Relaxed structures from a DFT study of interstitial H near the interface of Al2O3 on 4H-SiC(0001)

They can include metastable forms and reference structures, such as a clean host or a free molecule. Learned potentials proposed many of the starting structures, and made any amorphous part.

A periodic cell (Al50C75H5O81Si75, charge +1), relaxed in HSE06:
286
Lattice="11.0974 0 0 -0.4268 11.0892 0 0.2194 0.2714 24.2736" pbc="T T T"
C 8.154 0.798 0.115
C 7.288 3.742 0.234
C 4.252 4.441 0.2
C 6.474 6.659 0.226
C 0.414 8.219 0.214
C 5.576 9.631 0.18
C 0.044 0.121 0.343
C 5.149 1.521 0.326
C 10.307 3.089 0.26
C 3.419 7.515 0.265
C 8.65 8.906 0.285
C 2.563 10.482 0.272
C 2.18 2.346 0.408
C 1.266 5.251 0.388
C 9.443 5.981 0.439
Si 6.464 0.269 0.814
Si 8.586 2.522 0.809
Si 4.724 6.195 0.778
Si 6.875 8.401 0.816
Si 0.435 1.857 0.948
Si 5.58 3.271 0.864
Si 7.714 5.45 0.916
Si 1.688 7.028 0.876
Si 3.905 9.213 0.898
Si 0.853 9.907 0.903
Si 8.98 10.684 0.863
Si 3.466 1.076 0.994
Si 2.609 4.066 1.032
Si 9.896 7.703 1.009
Si 10.687 4.751 1.083
C 6.454 0.302 2.728
C 8.583 2.524 2.736
C 4.723 6.232 2.711
C 6.889 8.443 2.726
C 3.455 1.064 2.835
C 0.475 1.82 2.821
C 5.584 3.275 2.762
C 7.718 5.476 2.797
C 1.739 6.979 2.78
C 3.876 9.211 2.773
C 0.9 9.933 2.788
C 9.008 10.675 2.76
C 2.599 4.037 2.87
C 10.703 4.752 2.906
C 9.869 7.711 2.858
Si 1.741 0.566 3.435
Si 9.852 1.309 3.412
Si 6.876 2.033 3.374
Si 3.896 2.796 3.446
Si 8.981 4.24 3.444
Si 6.003 5.003 3.397
Si 3.035 5.771 3.426
Si 8.146 7.209 3.418
Si 5.17 7.955 3.365
Si 2.174 8.7 3.419
Si 10.285 9.448 3.427
Si 7.302 10.168 3.384
Si 4.329 10.916 3.416
Si 0.895 3.525 3.489
Si 0.05 6.489 3.475
C 1.751 0.563 5.317
C 9.858 1.308 5.305
C 6.872 2.037 5.279
C 3.892 2.786 5.325
C 8.997 4.252 5.327
C 6.01 5.005 5.292
C 3.036 5.753 5.316
C 0.051 6.482 5.346
C 8.149 7.218 5.307
C 5.167 7.957 5.273
C 2.181 8.696 5.309
C 10.29 9.447 5.311
C 7.301 10.169 5.281
C 4.317 10.914 5.301
C 0.903 3.521 5.354
Si 6.451 0.311 5.914
Si 3.462 1.056 5.929
Si 0.471 1.791 5.943
Si 8.57 2.529 5.932
Si 5.604 3.279 5.922
Si 2.614 4.023 5.946
Si 7.719 5.494 5.928
Si 4.743 6.24 5.928
Si 9.859 7.719 5.934
Si 6.869 8.45 5.92
Si 3.892 9.187 5.925
Si 0.902 9.925 5.936
Si 9.003 10.671 5.923
Si 10.711 4.752 5.954
Si 1.758 6.975 5.953
C 6.444 0.308 7.799
C 3.464 1.057 7.809
C 0.479 1.788 7.823
C 8.57 2.53 7.818
C 5.611 3.282 7.808
C 2.616 4.017 7.829
C 10.715 4.749 7.832
C 7.733 5.499 7.809
C 4.747 6.238 7.816
C 1.758 6.964 7.835
C 9.864 7.719 7.81
C 6.868 8.449 7.809
C 3.89 9.189 7.819
C 0.908 9.917 7.818
C 9.005 10.669 7.805
Si 8.14 0.799 8.433
Si 5.176 1.553 8.42
Si 2.192 2.289 8.444
Si 10.283 3.013 8.434
Si 4.329 4.51 8.439
Si 9.438 5.999 8.445
Si 8.575 8.942 8.436
Si 2.611 10.427 8.448
Si 10.722 11.144 8.432
Si 7.313 3.79 8.454
Si 1.328 5.238 8.462
Si 6.458 6.722 8.454
Si 3.466 7.464 8.455
Si 0.474 8.193 8.455
Si 5.596 9.677 8.46
C 8.121 0.789 10.327
C 5.178 1.565 10.292
C 10.273 2.996 10.312
C 4.332 4.502 10.333
C 9.458 6.012 10.316
C 6.466 6.714 10.338
C 8.572 8.945 10.312
C 10.728 11.13 10.313
C 2.199 2.293 10.353
C 7.328 3.807 10.37
C 1.328 5.218 10.369
C 3.459 7.46 10.352
C 0.486 8.182 10.352
C 5.588 9.673 10.372
C 2.613 10.44 10.35
Si 3.489 1.08 10.948
Si 0.476 1.773 10.893
Si 8.56 2.507 10.882
Si 5.626 3.279 10.909
Si 2.63 4.015 10.937
Si 10.687 4.734 10.937
Si 4.765 6.233 10.94
Si 3.879 9.184 10.949
Si 0.912 9.906 10.946
Si 9 10.661 10.891
Si 6.409 0.316 10.97
Si 7.786 5.552 11.026
Si 1.756 6.935 10.96
Si 9.859 7.733 10.95
Si 6.875 8.431 10.992
H 0.505 1.718 12.369
H 4.731 6.202 12.433
O 8.444 2.416 12.546
O 10.565 4.653 12.519
O 9.081 10.723 12.53
O 6.2 0.411 12.614
O 3.629 1.174 12.628
O 5.624 3.193 12.585
O 2.796 4.027 12.62
O 1.852 6.892 12.626
O 9.749 7.9 12.605
O 6.908 8.288 12.59
O 3.755 9.283 12.606
O 0.914 9.744 12.598
O 7.993 5.708 12.659
Al 4.054 2.921 13.522
Al 8.099 7.404 13.533
Al 4.262 10.873 13.485
Al 9.343 4.067 13.633
Al 2.083 8.51 13.623
Al 9.549 1.027 13.739
Al 6.903 2.284 13.697
Al 10.122 9.43 13.662
Al 2.573 5.426 13.908
O 10.318 2.594 14.115
O 7.717 3.725 14.545
O 10.414 11.084 14.452
O 7.96 0.996 14.606
O 5.101 1.891 14.61
O 8.686 8.859 14.603
O 2.752 10.132 14.602
O 3.936 4.373 14.725
O 2.925 7.089 14.709
O 0.519 8.831 14.731
Al 1.055 10.94 14.797
O 1.941 1.579 14.942
O 1.273 4.534 14.921
Al 0.7 2.793 15.006
O 9.751 5.192 15.035
O 5.189 10.422 15.124
O 7.595 6.782 15.232
Al 7.925 5.085 15.658
Al 6.701 11.149 15.793
Al 0.141 5.472 15.931
Al 3.855 9.584 16.037
Al 4.74 1.363 16.239
Al 8.135 8.31 16.188
Al 4.419 4.373 16.415
O 0.992 6.879 16.545
Al 2.856 7.144 16.464
Al 0.421 8.601 16.524
O 10.936 2.441 16.615
O 0.586 10.608 16.625
O 6.194 4.352 16.763
O 4.534 7.993 16.849
O 6.395 1.361 16.884
O 2.313 8.864 16.856
O 7.41 9.965 16.901
O 9.743 8.339 17.035
O 3.522 11.079 17.015
O 4.042 2.751 17.141
O 8.806 4.959 17.259
O 3.236 5.522 17.26
Al 0.366 0.998 17.39
O 0.317 4.736 17.606
Al 6.8 2.923 17.703
Al 10.009 3.584 17.735
O 7.281 7.398 17.759
Al 1.987 10.46 17.797
O 8.486 2.637 18.087
Al 5.602 7.746 18.247
O 1.878 1.105 18.309
Al 1.848 5.186 18.403
Al 8.444 6.214 18.373
O 10.161 0.377 18.5
Al 3.277 2.135 18.605
O 0.507 8.946 18.679
Al 7.204 10.236 18.693
Al 9.914 8.512 18.795
O 5.61 9.439 18.946
H 10.05 10.794 19.115
O 2.333 3.566 19.198
O 10.545 2.776 19.296
O 9.787 6.864 19.315
O 2.656 10.01 19.33
Al 9.081 1.607 19.449
O 6.045 3.416 19.377
O 7.49 0.717 19.509
O 4.572 1.156 19.512
O 8.459 9.286 19.532
O 5.309 6.435 19.552
O 1.701 6.449 19.69
Al 4.304 10.406 19.694
O 8.004 5.344 19.812
Al 1.807 8.409 19.838
Al 6.335 5.054 20.014
Al 0.954 2.911 20.133
O 3.457 8.195 20.546
Al 5.739 2.096 20.552
Al 9.382 6.17 20.945
O 1.457 1.42 21.03
Al 4.401 6.923 21.123
O 9.587 1.23 21.224
O 0.656 4.224 21.234
O 10.273 9.81 21.155
Al 1.459 5.855 21.448
Al 8.591 9.196 21.422
O 1.413 8.956 21.539
O 4.522 10.343 21.46
Al 11.117 0.376 21.607
O 4.306 2.589 21.633
O 3.377 5.51 21.636
O 8.269 7.389 21.617
O 10.948 6.853 21.702
O 7.119 2.324 21.783
O 6.385 5.137 21.836
O 5.745 7.887 21.857
O 7.29 10.338 21.915
O 9.211 4.657 22.045
Al 3.039 9.341 22.054
Al 2.863 1.467 22.188
Al 8.207 0.94 22.374
Al -0.021 8.54 22.535
Al 5.772 9.596 22.491
Al 7.604 3.942 22.553
Al 6.897 6.798 22.57
Al 3.863 4.105 22.666
Al 10.827 4.226 22.787
O 2.725 10.966 23.035
O 3.552 8.04 23.114
O 0.463 0.541 23.217
O 2.532 2.857 23.224
O 1.188 5.316 23.248
O 9.314 9.087 23.166
H 5.336 1.787 23.507
H 9.726 6.307 23.625

A periodic cell (Al50C75H5O81Si75, charge +1), relaxed in HSE06:
286
Lattice="11.0974 0 0 -0.4268 11.0892 0 0.2194 0.2714 24.2736" pbc="T T T"
C 8.163 0.799 0.128
C 10.319 3.085 0.247
C 7.301 3.745 0.23
C 4.272 4.442 0.196
C 6.486 6.659 0.219
C 8.714 8.914 0.205
C 5.585 9.634 0.167
C 5.162 1.521 0.327
C 3.422 7.517 0.282
C 0.454 8.19 0.287
C 2.577 10.483 0.274
C 0.061 0.114 0.352
C 2.204 2.343 0.401
C 1.283 5.24 0.387
C 9.455 5.979 0.439
Si 6.473 0.269 0.817
Si 8.597 2.524 0.809
Si 4.736 6.195 0.775
Si 6.899 8.405 0.768
Si 0.455 1.859 0.938
Si 5.595 3.272 0.866
Si 7.722 5.449 0.915
Si 1.721 7 0.924
Si 3.918 9.213 0.9
Si 0.876 9.908 0.921
Si 8.999 10.687 0.851
Si 3.481 1.076 0.997
Si 2.629 4.059 1.025
Si 9.907 7.694 1.018
Si 10.702 4.742 1.079
C 6.462 0.299 2.729
C 8.593 2.524 2.734
C 4.733 6.231 2.709
C 6.911 8.445 2.695
C 9.017 10.667 2.749
C 3.465 1.062 2.837
C 0.486 1.818 2.813
C 5.594 3.273 2.762
C 7.726 5.474 2.795
C 1.752 6.969 2.808
C 3.887 9.211 2.774
C 0.913 9.929 2.798
C 2.611 4.034 2.865
C 10.712 4.748 2.902
C 9.872 7.711 2.858
Si 1.752 0.566 3.438
Si 9.861 1.306 3.404
Si 6.885 2.031 3.374
Si 3.906 2.794 3.448
Si 8.989 4.238 3.444
Si 6.012 5.001 3.396
Si 3.049 5.763 3.437
Si 8.151 7.207 3.415
Si 5.185 7.955 3.353
Si 2.188 8.697 3.429
Si 10.293 9.447 3.43
Si 7.312 10.165 3.377
Si 4.339 10.915 3.42
Si 0.906 3.522 3.486
Si 0.056 6.483 3.48
C 1.756 0.561 5.317
C 9.864 1.305 5.299
C 6.877 2.035 5.277
C 3.897 2.783 5.325
C 9.001 4.25 5.324
C 6.016 5.003 5.29
C 3.044 5.748 5.321
C 0.053 6.479 5.347
C 8.152 7.216 5.302
C 5.176 7.956 5.264
C 2.188 8.694 5.314
C 10.295 9.445 5.31
C 7.306 10.166 5.275
C 4.323 10.912 5.302
C 0.908 3.519 5.351
Si 6.456 0.309 5.914
Si 3.467 1.054 5.932
Si 0.475 1.789 5.943
Si 8.574 2.526 5.931
Si 5.609 3.276 5.923
Si 2.619 4.019 5.949
Si 7.723 5.492 5.928
Si 4.75 6.239 5.929
Si 9.861 7.717 5.934
Si 6.874 8.449 5.92
Si 3.899 9.185 5.926
Si 0.907 9.924 5.938
Si 9.007 10.669 5.922
Si 10.714 4.749 5.955
Si 1.763 6.971 5.955
C 6.446 0.306 7.797
C 3.465 1.055 7.809
C 0.479 1.785 7.821
C 8.571 2.527 7.816
C 5.612 3.28 7.808
C 2.616 4.014 7.829
C 10.716 4.746 7.831
C 7.734 5.497 7.806
C 4.749 6.237 7.815
C 1.76 6.961 7.834
C 9.863 7.717 7.807
C 6.868 8.449 7.806
C 3.891 9.186 7.818
C 0.909 9.914 7.817
C 9.005 10.669 7.803
Si 8.139 0.798 8.435
Si 5.177 1.551 8.422
Si 2.191 2.286 8.446
Si 10.283 3.011 8.435
Si 4.329 4.508 8.44
Si 9.438 5.997 8.444
Si 8.575 8.942 8.435
Si 2.611 10.424 8.45
Si 10.722 11.142 8.433
Si 7.313 3.787 8.455
Si 1.328 5.235 8.463
Si 6.458 6.721 8.452
Si 3.466 7.463 8.457
Si 0.473 8.188 8.452
Si 5.596 9.676 8.46
C 8.117 0.789 10.329
C 5.174 1.563 10.292
C 10.27 2.994 10.311
C 4.328 4.501 10.332
C 9.454 6.01 10.314
C 6.462 6.714 10.333
C 0.481 8.175 10.344
C 8.568 8.946 10.31
C 10.724 11.127 10.313
C 2.195 2.291 10.352
C 7.324 3.805 10.37
C 1.323 5.216 10.367
C 3.455 7.458 10.354
C 5.583 9.672 10.37
C 2.608 10.437 10.351
Si 3.484 1.078 10.948
Si 0.471 1.771 10.896
Si 8.557 2.507 10.887
Si 5.621 3.277 10.912
Si 2.624 4.014 10.937
Si 10.681 4.731 10.938
Si 4.762 6.232 10.941
Si 9.854 7.731 10.948
Si 0.905 9.897 10.943
Si 8.996 10.662 10.894
Si 6.404 0.314 10.975
Si 7.781 5.552 11.024
Si 1.75 6.932 10.96
Si 6.869 8.432 10.987
Si 3.874 9.183 10.956
H 0.495 1.722 12.372
H 4.734 6.202 12.432
O 10.555 4.649 12.52
O 9.072 10.729 12.531
O 6.187 0.404 12.617
O 3.623 1.174 12.626
O 8.442 2.419 12.551
O 5.611 3.193 12.585
O 2.783 4.027 12.617
O 1.837 6.887 12.625
O 9.739 7.9 12.601
O 6.895 8.293 12.584
O 3.746 9.289 12.612
O 0.895 9.713 12.587
O 7.981 5.717 12.654
Al 4.032 2.92 13.528
Al 8.091 7.412 13.522
Al 4.242 10.877 13.485
Al 9.344 4.062 13.643
Al 2.044 8.512 13.631
Al 9.544 1.031 13.747
Al 6.89 2.295 13.705
Al 10.125 9.434 13.659
Al 2.548 5.421 13.914
O 10.313 2.596 14.142
O 10.425 11.091 14.435
O 7.71 3.731 14.548
O 7.947 1.002 14.609
O 5.1 1.91 14.615
O 8.667 8.877 14.589
O 2.717 10.141 14.609
O 3.918 4.382 14.718
O 2.891 7.091 14.712
O 0.49 8.81 14.735
O 1.972 1.609 14.925
O 1.254 4.526 14.935
Al 1.044 10.988 14.86
O 9.733 5.206 15.032
Al 0.688 2.769 15.062
O 7.578 6.793 15.214
O 5.145 10.463 15.151
Al 7.91 5.1 15.655
Al 6.682 11.167 15.801
Al 0.122 5.477 15.926
Al 3.808 9.61 16.055
Al 4.721 1.359 16.235
Al 8.103 8.322 16.166
Al 4.398 4.376 16.406
Al 2.834 7.158 16.465
Al 0.394 8.602 16.522
O 10.919 2.371 16.648
O 0.971 6.876 16.569
O 6.174 4.366 16.748
O 0.527 10.622 16.655
O 4.505 8.023 16.85
O 6.375 1.371 16.899
O 2.274 8.876 16.855
O 7.379 9.979 16.909
O 9.709 8.345 17.01
O 3.464 11.102 17.039
O 4.016 2.752 17.125
O 3.225 5.534 17.248
O 8.789 4.965 17.262
Al 0.192 0.923 17.564
O 0.292 4.717 17.588
Al 6.79 2.951 17.691
Al 9.996 3.557 17.719
O 7.26 7.397 17.725
Al 1.919 10.457 17.831
O 8.462 2.65 18.113
Al 5.601 7.783 18.227
O 1.809 1.086 18.375
Al 1.825 5.192 18.367
Al 8.451 6.248 18.36
O 10.013 0.276 18.611
Al 3.234 2.116 18.572
Al 9.843 8.605 18.747
O 0.467 8.952 18.68
Al 7.198 10.297 18.705
O 5.587 9.473 18.939
O 2.333 3.58 19.165
O 10.569 2.739 19.267
O 9.764 6.944 19.322
O 2.646 9.957 19.335
Al 9.082 1.588 19.445
O 6.052 3.435 19.362
O 4.54 1.165 19.496
O 5.29 6.472 19.548
O 7.389 0.776 19.596
O 8.327 9.205 19.558
O 1.663 6.427 19.675
Al 4.275 10.44 19.668
O 7.991 5.4 19.812
Al 1.716 8.405 19.859
H 9.922 10.551 19.939
Al 6.322 5.075 19.997
Al 0.97 2.926 20.098
Al 5.821 2.049 20.484
O 3.298 8.134 20.661
Al 9.364 6.203 20.933
O 10.117 10.165 20.855
O 1.485 1.49 21.065
Al 4.376 6.921 21.111
O 0.65 4.215 21.225
O 9.559 1.41 21.295
Al 1.499 5.809 21.422
Al 8.567 9.213 21.404
O 4.477 10.315 21.437
Al 11.108 0.583 21.635
O 4.363 2.574 21.619
O 3.394 5.477 21.622
O 1.255 9.071 21.557
O 10.971 6.836 21.707
O 8.269 7.413 21.667
O 7.103 2.349 21.812
O 6.373 5.15 21.827
O 5.703 7.892 21.867
O 7.295 10.355 21.948
O 9.205 4.693 22.041
Al 2.957 9.343 22.064
Al 2.942 1.484 22.164
Al 8.191 0.984 22.397
Al 7.602 3.959 22.544
Al 5.744 9.614 22.474
Al 6.872 6.803 22.564
Al 3.923 4.086 22.653
Al 0.081 8.365 22.692
Al 10.819 4.24 22.772
O 2.727 10.979 23.041
O 3.475 8.046 23.143
O 9.475 9.134 23.054
O 0.446 0.471 23.226
O 2.581 2.853 23.221
O 1.194 5.326 23.244
H 5.353 1.79 23.508
H 9.71 6.292 23.624

A periodic cell (Al50C75H5O81Si75, charge -1), relaxed in HSE06:
286
Lattice="11.0974 0 0 -0.4268 11.0892 0 0.2194 0.2714 24.2736" pbc="T T T"
C 8.173 0.782 0.11
C 10.338 3.1 0.225
C 7.311 3.731 0.236
C 4.278 4.447 0.16
C 6.486 6.663 0.201
C 0.455 8.212 0.162
C 5.589 9.61 0.234
C 2.597 10.374 0.176
C 0.078 0.121 0.305
C 5.179 1.5 0.286
C 2.239 2.313 0.325
C 3.475 7.52 0.306
C 8.681 8.92 0.258
C 1.301 5.246 0.392
C 9.464 5.977 0.425
Si 6.484 0.251 0.801
Si 8.61 2.514 0.784
Si 5.594 3.254 0.825
Si 4.753 6.186 0.775
Si 6.896 8.4 0.804
Si 9.003 10.685 0.837
Si 3.491 0.977 0.871
Si 0.462 1.875 0.909
Si 7.728 5.445 0.889
Si 1.732 7.02 0.857
Si 3.912 9.222 0.948
Si 0.926 9.896 0.859
Si 2.649 4.045 0.975
Si 9.923 7.704 0.963
Si 10.715 4.749 1.067
C 6.475 0.299 2.724
C 8.61 2.519 2.722
C 5.603 3.264 2.739
C 4.75 6.221 2.713
C 6.92 8.432 2.724
C 9.037 10.675 2.742
C 3.475 1.04 2.765
C 0.504 1.815 2.786
C 2.624 4.018 2.83
C 7.736 5.471 2.782
C 1.766 6.977 2.768
C 9.895 7.708 2.827
C 3.905 9.201 2.815
C 0.912 9.921 2.763
C 10.724 4.747 2.894
Si 1.773 0.553 3.396
Si 9.877 1.306 3.39
Si 6.897 2.028 3.353
Si 3.914 2.769 3.401
Si 9 4.236 3.426
Si 6.023 4.989 3.381
Si 3.059 5.756 3.402
Si 8.172 7.201 3.401
Si 5.197 7.946 3.366
Si 2.196 8.698 3.413
Si 10.307 9.443 3.405
Si 7.325 10.164 3.367
Si 4.347 10.915 3.405
Si 0.923 3.52 3.461
Si 0.074 6.487 3.453
C 1.769 0.557 5.291
C 9.879 1.305 5.29
C 6.891 2.035 5.267
C 3.907 2.775 5.297
C 0.921 3.515 5.334
C 9.014 4.248 5.314
C 6.029 4.997 5.283
C 3.052 5.745 5.3
C 0.068 6.479 5.331
C 8.17 7.211 5.296
C 5.189 7.949 5.276
C 2.195 8.691 5.306
C 10.305 9.442 5.297
C 7.32 10.167 5.271
C 4.335 10.915 5.295
Si 6.468 0.31 5.903
Si 3.477 1.052 5.915
Si 0.491 1.786 5.926
Si 8.586 2.527 5.92
Si 5.619 3.271 5.907
Si 2.632 4.014 5.928
Si 10.728 4.749 5.938
Si 7.736 5.488 5.921
Si 4.76 6.232 5.92
Si 1.774 6.968 5.942
Si 9.876 7.715 5.923
Si 6.89 8.445 5.913
Si 3.91 9.185 5.914
Si 0.916 9.922 5.923
Si 9.021 10.668 5.912
C 6.458 0.307 7.791
C 3.474 1.055 7.799
C 0.491 1.785 7.81
C 8.581 2.529 7.811
C 5.621 3.279 7.799
C 2.628 4.014 7.816
C 10.727 4.747 7.821
C 7.745 5.497 7.805
C 4.758 6.234 7.811
C 1.771 6.96 7.827
C 9.875 7.717 7.802
C 6.884 8.449 7.803
C 3.903 9.186 7.811
C 0.918 9.915 7.808
C 9.018 10.669 7.798
Si 8.152 0.799 8.433
Si 5.187 1.551 8.414
Si 2.202 2.287 8.437
Si 10.294 3.012 8.427
Si 4.339 4.506 8.437
Si 9.449 5.998 8.444
Si 0.484 8.189 8.448
Si 8.589 8.943 8.436
Si 2.621 10.422 8.441
Si 10.734 11.142 8.43
Si 7.32 3.787 8.457
Si 1.339 5.234 8.459
Si 6.469 6.723 8.45
Si 3.477 7.463 8.453
Si 5.608 9.677 8.456
C 8.131 0.792 10.326
C 5.184 1.565 10.284
C 2.205 2.294 10.343
C 10.28 2.997 10.303
C 4.337 4.501 10.333
C 9.462 6.014 10.318
C 6.471 6.722 10.332
C 0.489 8.176 10.341
C 8.582 8.95 10.313
C 2.618 10.435 10.34
C 10.738 11.128 10.314
C 7.329 3.809 10.38
C 1.331 5.217 10.368
C 3.466 7.462 10.35
C 5.597 9.677 10.365
Si 3.493 1.074 10.937
Si 0.483 1.775 10.892
Si 8.57 2.511 10.892
Si 5.624 3.274 10.93
Si 2.633 4.015 10.942
Si 10.685 4.733 10.945
Si 4.771 6.236 10.939
Si 0.92 9.893 10.95
Si 9.01 10.666 10.908
Si 6.415 0.32 10.972
Si 7.787 5.564 11.038
Si 1.761 6.937 10.964
Si 9.864 7.737 10.965
Si 6.883 8.439 10.996
Si 3.888 9.19 10.96
H 0.502 1.74 12.368
H 4.745 6.204 12.429
O 10.54 4.641 12.525
O 9.089 10.735 12.542
O 6.205 0.425 12.608
O 3.619 1.161 12.604
O 8.466 2.419 12.551
O 5.599 3.174 12.603
O 2.783 4.023 12.62
O 1.844 6.895 12.622
O 9.754 7.911 12.616
O 6.919 8.317 12.592
O 3.776 9.303 12.606
O 0.917 9.699 12.591
O 7.972 5.755 12.658
Al 4.271 10.889 13.516
Al 3.989 2.87 13.555
Al 8.092 7.435 13.574
Al 6.913 2.292 13.699
Al 9.365 4.059 13.695
Al 2.049 8.507 13.663
Al 10.16 9.421 13.711
Al 9.571 1.025 13.771
Al 2.567 5.411 13.939
O 10.335 2.592 14.181
O 10.478 11.099 14.43
O 7.722 3.742 14.538
O 7.957 1.004 14.598
O 5.037 1.827 14.614
O 8.703 8.875 14.639
O 2.744 10.145 14.605
O 3.911 4.342 14.739
O 2.903 7.077 14.708
O 0.511 8.797 14.77
O 2.028 1.655 14.867
O 1.257 4.553 14.934
Al 1.102 11.017 14.869
Al 0.726 2.795 15.086
O 9.74 5.19 15.076
O 5.202 10.391 15.104
O 7.597 6.813 15.253
Al 7.857 5.108 15.706
Al 6.676 11.171 15.795
Al 0.134 5.511 15.941
Al 3.877 9.595 16.059
Al 4.677 1.391 16.286
Al 8.118 8.376 16.267
Al 4.414 4.373 16.433
Al 2.886 7.17 16.474
O 1.005 6.896 16.579
Al 0.419 8.626 16.601
O 0.634 10.663 16.633
O 11.063 2.42 16.695
O 6.202 4.326 16.655
O 6.346 1.368 16.84
O 4.561 8.008 16.778
O 2.344 8.879 16.872
O 7.417 10.037 16.912
O 3.512 11.076 17.038
O 9.738 8.477 17.13
O 4.019 2.775 17.211
O 3.232 5.53 17.242
O 8.74 5.042 17.314
Al 0.326 0.945 17.56
Al 6.88 2.907 17.594
O 0.262 4.764 17.589
Al 9.957 3.609 17.692
O 8.555 2.5 17.802
O 7.215 7.515 17.791
Al 1.984 10.445 17.874
O 1.912 1.077 18.404
Al 1.812 5.213 18.359
Al 8.478 6.413 18.396
Al 5.413 7.798 18.357
O 0.638 8.988 18.632
O 10.242 0.29 18.651
Al 3.252 2.174 18.714
Al 7.182 10.288 18.709
Al 9.965 8.871 18.93
O 5.589 9.562 18.96
O 6.313 3.389 19.245
O 2.227 3.601 19.164
Al 9.106 1.511 19.328
O 10.337 2.921 19.331
O 9.762 7.138 19.382
O 7.437 0.802 19.465
O 5.486 6.243 19.469
O 3.75 7.883 19.543
O 2.657 10.061 19.469
O 4.577 1.202 19.617
O 1.623 6.436 19.638
O 8.373 9.378 19.647
Al 1.996 8.285 19.694
O 8.149 5.409 19.809
Al 4.322 10.462 19.822
Al 6.506 4.962 20.017
Al 0.772 3.113 20.088
Al 5.843 2.203 20.488
H 2.118 10.754 20.691
Al 4.422 6.885 20.791
Al 9.367 6.226 20.927
O 1.002 1.661 21.004
O 10.422 9.609 21.107
O 9.444 1.022 21.2
O 0.654 4.401 21.216
Al 10.991 0.278 21.39
O 4.674 3.18 21.365
Al 1.482 6.049 21.45
O 1.763 8.352 21.544
Al 8.534 9.182 21.456
O 3.359 5.702 21.617
O 4.367 10.17 21.581
O 8.259 7.407 21.701
O 5.675 7.779 21.72
O 1.963 10.902 21.677
O 7.171 2.299 21.806
O 6.525 5.122 21.831
O 10.876 6.801 21.773
O 7.151 10.237 21.983
O 9.219 4.667 22.064
Al 8.115 0.848 22.366
Al 1.984 1.327 22.44
Al 0.059 8.45 22.436
Al 3.959 4.222 22.523
Al 6.849 6.761 22.522
Al 7.652 3.906 22.555
Al 5.617 9.41 22.561
Al 2.863 9.604 22.553
Al 10.84 4.348 22.754
O 0.475 0.603 23.131
O 2.672 2.78 23.11
O 9.363 9.206 23.141
O 3.77 8.214 23.201
O 1.245 5.341 23.256
H 5.359 1.776 23.464
H 9.723 6.303 23.611
